Computed values

Compound, Space group, Method, Result
Ba3Pa2As2O5, No. 139, r²SCAN shifted to the HSE06 gap, RI at 589 nm (polarization ⊥ c) 2.79; refractive index nc at 589 nm 3.16
KTiVF6, No. 15, r²SCAN+U shifted to the HSE06 gap, "n (λ = 589 nm, E nearly ⊥ ab) 1.44; nb(589 nm) 1.47; principal refractive index at 589 nm (4° from a) 1.49"
CaV2O4, No. 11, r²SCAN+U shifted to the HSE06 gap, nb(589 nm) 2.00; refractive index n for 589 nm light polarised at 36° to the c axis 2.13; principal refractive index at 589 nm (37° from a) 2.45
Cs2SbBr5, I4mm, r²SCAN+rVV10 shifted to the HSE06 gap, RI at 589 nm (polarization ⊥ c) 2.08; refractive index nc at 589 nm 1.87
gillespite-type CaCrSi4O10, -, r²SCAN+U shifted to the HSE06 gap, RI at 589 nm (polarization ⊥ c) 1.62; refractive index nc at 589 nm 1.63
Sr2NbMoO6, No. 12, r²SCAN+U shifted to the HSE06 gap, "RI (589 nm, ⊥ bc plane) 2.76; refractive index for 589 nm light polarised at an angle of 40° to the b-axis 2.79; refractive index n for 589 nm light polarised at 40° to the c axis 2.90"
YbYV2O8, No. 119, r²SCAN shifted to the HSE06 gap, RI at 589 nm (polarization ⊥ c) 1.87; refractive index nc at 589 nm 2.02
GeIrTe, P21, r²SCAN shifted to the HSE06 gap, refractive index n for 589 nm light polarised at 15° to the c axis 4.87; nb(589 nm) 5.06; principal refractive index at 589 nm (39° from a) 5.08
TlBr4, No. 12, r²SCAN+rVV10 shifted to the HSE06 gap, nb(589 nm) 2.12; refractive index n for 589 nm light polarised at 49° to the c axis 2.15; principal refractive index at 589 nm (38° from a) 2.38
CsPb2IF4, P4/mmm, r²SCAN shifted to the HSE06 gap with spin–orbit coupling, RI at 589 nm (polarization ⊥ c) 2.14; refractive index nc at 589 nm 2.01
(NH4)2Se2, No. 38, r²SCAN+rVV10 shifted to the HSE06 gap, index of refraction for a-polarized light (589 nm) 2.47; nb(589 nm) 1.83; refractive index nc at 589 nm 1.90
Sr2CeN2Cl2, No. 139, r²SCAN shifted to the HSE06 gap, RI at 589 nm (polarization ⊥ c) 2.41; refractive index nc at 589 nm 1.99
C13H16ClNOS, P-1, r²SCAN+rVV10 shifted to the HSE06 gap, principal refractive index at 589 nm (19° from a) 1.73; refractive index n for 589 nm light polarised at 27° to the c axis 1.74; refractive index for 589 nm light polarised at an angle of 40° to the b-axis 1.88
Na2Cd(SeO4)2·2H2O, No. 14, r²SCAN shifted to the HSE06 gap, refractive index n for 589 nm light polarised at 14° to the c axis 1.66; nb(589 nm) 1.66; principal refractive index at 589 nm (30° from a) 1.68
Ba2MgAsP, No. 36, r²SCAN+rVV10 shifted to the HSE06 gap, index of refraction for a-polarized light (589 nm) 3.36; nb(589 nm) 3.32; refractive index nc at 589 nm 3.44
TaSbO5, C2/c, r²SCAN shifted to the HSE06 gap, "refractive index nc at 589 nm 1.98; nb(589 nm) 2.04; RI (589 nm, ⊥ bc plane) 2.20"
Rb2P3, No. 69, r²SCAN+rVV10 shifted to the HSE06 gap, index of refraction for a-polarized light (589 nm) 3.40; nb(589 nm) 2.30; refractive index nc at 589 nm 3.87
Ba2MgP2, No. 72, r²SCAN+rVV10 shifted to the HSE06 gap, index of refraction for a-polarized light (589 nm) 3.07; nb(589 nm) 3.20; refractive index nc at 589 nm 3.22
LaInSe2, No. 166, r²SCAN+rVV10 shifted to the HSE06 gap, RI at 589 nm (polarization ⊥ c) 3.21; refractive index nc at 589 nm 3.41
C16H16O4S, P-1, r²SCAN+rVV10 shifted to the HSE06 gap, principal refractive index at 589 nm (5° from a) 1.59; refractive index n for 589 nm light polarised at 35° to the c axis 2.09; refractive index for 589 nm light polarised at an angle of 26° to the b-axis 2.64
Sr2CaOsO6, P21/c, r²SCAN shifted to the HSE06 gap, refractive index n for 589 nm light polarised at 7° to the c axis 0.51; nb(589 nm) 1.49; RI at 589 nm (almost normal to the bc plane) 3.51
NiRhTeO6, No. 102, r²SCAN+U shifted to the HSE06 gap, RI at 589 nm (polarization ⊥ c) 2.03; refractive index nc at 589 nm 1.61
C7H3NO4Pb, No. 14, r²SCAN+rVV10 shifted to the HSE06 gap, refractive index n for 589 nm light polarised at 40° to the c axis 1.77; nb(589 nm) 1.97; principal refractive index at 589 nm (15° from a) 2.03
Ag2Ga2TeS3, No. 5, r²SCAN shifted to the HSE06 gap, principal refractive index at 589 nm (16° from a) 2.81; nb(589 nm) 2.92; refractive index n for 589 nm light polarised at 44° to the c axis 2.93